First-principles data

Compound, Case, Theory, Remark, "log10 θ_mol,eq (fractional, non-reactive) at 250 °C"
a-SiO2 slab with 4.1 surface OH per nm², "butyl(dimethylamino)dimethylsilane adsorbed, 1.45 nm² cell, gas at 10 Pa", transition-state theory on r²SCAN+rVV10, not checked against measurements; one patch of a glass that a learned potential made; the slab has a lower form, -4.3